Computed values

V3OF11 in P21 was studied in r2SCAN+U+rVV10, where its electron effective mass m_e* along the a direction equals 12 m₀ and its electron effective mass along the b axis equals 14 m₀. Within r²SCAN, C40 VGe2 in P6_422 is found to have a reflectivity at 450 nm of 49 %, a reflectivity at 550 nm of 51 %, a reflectivity at 633 nm of 56 % and a reflectivity at 650 nm of 57 %.